At the r²SCAN with HSE06 band edges level, interstitial Fe in GeSi3 (space group P-4m2) (an ordered alloy, with the pure elements as reservoirs) (remark: a lower state may be missing; not checked against measurements) shows an energy of defect formation with the Fermi level at the gap centre of 1.67 eV and a favoured charge state with the Fermi energy at the middle of the band gap of 0.00 e.

At the HSE06 level, interstitial aluminum in β-MoSi2 (space group P6222) (chemical potentials referenced to the elemental phases) (remark: an unsure finite-size correction; a lower state may be missing; the guest may have taken a host atom's site; not checked against measurements) shows an energy of defect formation with the Fermi level at the gap centre of 6.98 eV, a favoured charge state with the Fermi energy at the middle of the band gap of 1 e, a defect formation energy ΔHD,q (q = +3, EF = EV) of 6.23 eV, a defect formation energy ΔHD,q (q = +2, EF = EV) of 6.45 eV and a defect formation energy ΔHD,q (q = +1, EF = EV) of 6.71 eV.

According to HSE06, interstitial Cl in diamond-cubic Ge (space group Fd-3m) (with the pure elements as reservoirs) (remark: an unsure finite-size correction; a lower state may be missing; not checked against measurements) has an energy of defect formation with the Fermi level at the gap centre of 2.02 eV, a favoured charge state with the Fermi energy at the middle of the band gap of 1 e and a defect formation energy ΔHD,q (q = +1, EF = EV) of 1.64 eV.

At the r²SCAN with HSE06 band edges level, tin replacing bismuth in ferroelectric Bi2O9SrTa2 (chemical potentials referenced to the elemental phases) (remark: not checked against measurements) shows an energy of defect formation with the Fermi level at the gap centre of -0.14 eV and a favoured charge state with the Fermi energy at the middle of the band gap of 1 e.